DFT results

compound & space group & system & functional & computed E$_g$ [eV] & measured \\
\hline
PdPtSb2 & P-3m1 & - & r2SCAN & 0.0 & - \\
VW$_4$Si$_3$ & No. 140 & - & HISS & 0.0 & - \\
ZrAuIn (11$\bar{2}$0) & No. 186 & slab thickness = 11.4 Å & r2SCAN+SOC & 0.0 & - \\
Na$_2$Sb$_2$SeS$_3$ & No. 6 & - & CAM-B3LYP & 4.0 & - \\
TaRu & - & (010) surface slab, thickness ≈ 10 Å, Ni substituted for the outermost Ru & HSE06 & 0.0 & - \\
LaPtAuAl$_5$ (100) & No. 44 & slab thickness = 8.3 Å & vdW-DF-cx & 0.0 & - \\
dipalladium silicide (111) & No. 225 & slab thickness = 13.1 Å & HISS & 0.0 & bulk Pd2Si (P-62m): band gap = 0 eV (a metal, no gap) \\
BeZnTe$_2$ & No. 8 & - & PBEsol & 1.9 & - \\